{"compound": "zinc blende CdSe", "system": "ε_[111] = -1.5%, uniaxial", "method": "DFT-PBEsol", "energy relative to the unstrained cell [meV/atom]": 1.178, "uniaxial stress, positive in tension [GPa]": -0.862}
{"compound": "SrCaCdAsSb", "space_group": "Cmc21", "system": "+1% uniaxial strain along [100]", "method": "DFT (r2SCAN)", "energy relative to the unstrained cell [meV/atom]": 0.705, "uniaxial stress, positive in tension [GPa]": 0.762}
{"compound": "ScLiC", "space_group": "F-43m, no. 216", "system": "ε_[111] = -2%, uniaxial", "method": "SCAN", "energy relative to the unstrained cell [meV/atom]": 2.244, "uniaxial stress, positive in tension [GPa]": -2.735}
{"compound": "HgCdSTe", "space_group": "Pmm2, no. 25", "system": "+1.6% equibiaxial strain in (001), other strain components zero", "method": "r2SCAN+rVV10", "energy relative to the unstrained cell [meV/atom]": 5.156, "mean in-plane stress, positive in tension [GPa]": 1.682}
{"compound": "Ga2AlB3N2P4", "space_group": "Cm", "system": "+0.75% biaxial strain in the (001) plane", "method": "DFT-PBEsol", "energy relative to the unstrained cell [meV/atom]": 1.259, "mean in-plane stress, positive in tension [GPa]": 2.037}
{"compound": "Ge3Si5", "space_group": "R3m, no. 160", "system": "ε_[0001] = +1.6%, uniaxial", "method": "optPBE-vdW", "energy relative to the unstrained cell [meV/atom]": 2.653, "uniaxial stress, positive in tension [GPa]": 2.483}
{"compound": "PtSrTeO6", "space_group": "P312, no. 149", "system": "ε_biax = -4.5% in the (0001) plane", "method": "vdW-DF3-opt1", "energy relative to the unstrained cell [meV/atom]": 48.25, "mean in-plane stress, positive in tension [GPa]": -12.12}
{"compound": "CdMgO2", "space_group": "R-3m, no. 166", "system": "ε_biax = +2.4% in the (0001) plane", "method": "PBEsol+D3(BJ)", "energy relative to the unstrained cell [meV/atom]": 10.12, "mean in-plane stress, positive in tension [GPa]": 6.225}
{"compound": "WO3", "space_group": "P4/nmm, no. 129", "system": "strained +1.5% in shear between [001] and [110]", "method": "optB88-vdW", "energy relative to the unstrained cell [meV/atom]": 0.556, "shear stress [GPa]": 0.865}
{"compound": "Ga2CuAsS2", "space_group": "I-4m2, no. 119", "system": "ε_[100] = -1%, uniaxial", "method": "DFT (r2SCAN)", "energy relative to the unstrained cell [meV/atom]": 0.785, "uniaxial stress, positive in tension [GPa]": -1.219}
{"compound": "CsK2InCl6", "space_group": "R3", "system": "+2% biaxial strain in the (0001) plane, other dimensions held", "method": "DFT (r2SCAN)", "energy relative to the unstrained cell [meV/atom]": 3.253, "mean in-plane stress, positive in tension [GPa]": 0.716}
{"compound": "HRhS2", "space_group": "Pmn2_1, no. 31", "system": "ε_biax = -2% in the (010) plane", "method": "vdW-DF-cx", "energy relative to the unstrained cell [meV/atom]": 7.364, "mean in-plane stress, positive in tension [GPa]": -3.773}
{"compound": "AlNaRbCsH6", "space_group": "F-43m, no. 216", "system": "ε_biax = -0.5% in the (001) plane", "method": "PET-MAD-S 1.6 (machine-learned potential)", "energy relative to the unstrained cell [meV/atom]": 0.090, "mean in-plane stress, positive in tension [GPa]": -0.206}
{"compound": "Ta4W", "space_group": "R-3m", "system": "-4.5% uniaxial strain along [11-20], other dimensions held", "method": "MACE-MPA-0 (machine-learned potential)", "energy relative to the unstrained cell [meV/atom]": 39.55, "uniaxial stress, positive in tension [GPa]": -17.05}
{"compound": "beta-MoZnO4", "system": "ε_[001] = +1.5%, uniaxial", "method": "r2SCAN+D3(BJ)-ATM", "energy relative to the unstrained cell [meV/atom]": 1.507, "uniaxial stress, positive in tension [GPa]": 2.990}
{"compound": "Zn2Mg3Te5", "space_group": "I-4m2, no. 119", "system": "ε = +2.25% along [001], all other strain components zero", "method": "PET-OMAD-S (machine-learned potential)", "energy relative to the unstrained cell [meV/atom]": 2.617, "uniaxial stress, positive in tension [GPa]": 1.190}